1. reactant complex (RC) for MoOCl4 + Si(NH2)(OSiH3)3 → MoO(NH2)Cl3 + SiCl(OSiH3)3 in the gas phase, singlet; second reactant: a molecular model of an amino group on oxide; surface modeled: silicon oxynitride: ωB97X-D3(BJ) Si-Cl bond distance (bond that forms during the reaction) 3.37 Å, Si-Cl MBO (bond formed on reaction) 0.06
2. gaseous SiCl2(NH2Me): PBE0-D3(BJ) Si-L bond length (L bound through Cl) 2.150 Å, Si-L bond length (L bound through N) 2.017 Å, partial charge on the central Si from IAO population analysis 0.49 e, atoms-in-molecules (AIM) charge of the central Si atom 1.52 e
3. the transition state of the gas-phase ligand exchange SiCl4 + Si2H6 → SiHCl3 + SiH3SiH2Cl, singlet path: ωB97X-D3(BJ) length of the forming Si–Cl bond 2.39 Å, Mayer bond order between the bond-forming Si and Cl atoms 0.55
4. first transition state in the aqueous cleavage of the Si-Cl bond of SiCl(OH)2-Cl by water, 3 further explicit waters, in pure water, associative path; at this point: Si-O forms: B3LYP-D4/C-PCM Si–Cl distance to the leaving group 2.145 Å, unsigned wavenumber of the imaginary mode 152 cm⁻¹, length of the forming Si–O bond 2.260 Å, angle between the incoming and leaving groups at the reaction center 176 deg